Simulation summary

Within PBEsol, a single Ta adatom at an A step (with a square microfacet) of Zr(0001) (remark: the adatom is metastable, as it's lower once it enters or rearranges the surface) is found to have a distance to the nearest Zr atom (at the step's foot) of 2.71 Å and a magnitude of its Hirshfeld spin moment (at the step's foot) of 0.00 μB.